With transition-state theory on RPBE with r²SCAN+rVV10's prefactor, we obtain for a single Mo adatom on Cu(111) with Pd in a quarter of its top layer (remark: not checked against measurements; the added element's arrangement is assumed) a jump rate per path along the easiest diffusion direction at 25 °C of 5.1e+10 s⁻¹.
Calculations on a single Ru adatom on Ru(0001) with Ga in a quarter of its top layer with transition-state theory on RPBE with PBEsol's prefactor (remark: not checked against measurements; functionals disagree on its spin; the added element's arrangement is assumed) yield a jump rate per path along the easiest diffusion direction at 25 °C of 1.5 s⁻¹, a jump rate per path along the easiest diffusion direction at 100 °C of 450 s⁻¹, a jump rate per path along the easiest diffusion direction at 250 °C of 300000 s⁻¹ and a jump rate per path along the easiest diffusion direction at 400 °C of 1.1e+07 s⁻¹.
Calculations on a Mo monomer on Co(10-10) with transition-state theory on r²SCAN+rVV10 with RPBE's prefactor (remark: this method missed its lab check on barriers; functionals disagree on its spin; only a scale, as the barrier is under 3 kT) yield a jump rate per path along the easiest diffusion direction at 25 °C of 8.7e+11 s⁻¹, a jump rate per path along the easiest diffusion direction at 100 °C of 1.2e+12 s⁻¹, a jump rate per path along the easiest diffusion direction at 250 °C of 1.9e+12 s⁻¹ and a jump rate per path along the easiest diffusion direction at 400 °C of 2.4e+12 s⁻¹.
With transition-state theory on PBEsol with r²SCAN+rVV10's prefactor, we obtain for a single Mo adatom on one pseudomorphic layer of Pd grown on W(110) (remark: not checked against measurements; functionals disagree on its spin; the added element's arrangement is assumed) a jump rate per path along the easiest diffusion direction at 25 °C of 2100 s⁻¹, a jump rate per path along the easiest diffusion direction at 100 °C of 130000 s⁻¹, a jump rate per path along the easiest diffusion direction at 250 °C of 1.5e+07 s⁻¹ and a jump rate per path along the easiest diffusion direction at 400 °C of 2e+08 s⁻¹.
With transition-state theory on PBEsol with r²SCAN+rVV10's prefactor, we obtain for an Au monomer on Mo(110) (remark: the same calculation in r2SCAN+rVV10 missed its lab check on barriers) a jump rate per path along the easiest diffusion direction at 25 °C of 6.7e+07 s⁻¹, a jump rate per path along the easiest diffusion direction at 100 °C of 4.3e+08 s⁻¹, a jump rate per path along the easiest diffusion direction at 250 °C of 3.5e+09 s⁻¹ and a jump rate per path along the easiest diffusion direction at 400 °C of 1.1e+10 s⁻¹.